the RPA on formation and cohesion (on r2SCAN's orbitals) run on Y4Sc5Zr2Rh9B16 [P6/mmm] finished: atomisation energy per atom within the random phase approximation (RPA) = 6.09 eV per atom
the RPA on formation and cohesion (on r2SCAN's orbitals) run on Zr2TiO6 [C2/c] finished: atomisation energy per atom within the random phase approximation (RPA) = 6.93 eV per atom
the RPA on formation and cohesion (on r2SCAN's orbitals) run on CoAl2 [P-62m] finished: atomisation energy per atom within the random phase approximation (RPA) = 3.91 eV per atom
the RPA on formation and cohesion (on r2SCAN's orbitals) run on Ba2Sb [I4/mmm] finished: atomisation energy per atom within the random phase approximation (RPA) = 3.09 eV per atom, RPA-calculated E_form = -0.98 eV per atom
the RPA on formation and cohesion (on r2SCAN's orbitals) run on pyrochlore yttrium dititanate finished: atomisation energy per atom within the random phase approximation (RPA) = 6.78 eV per atom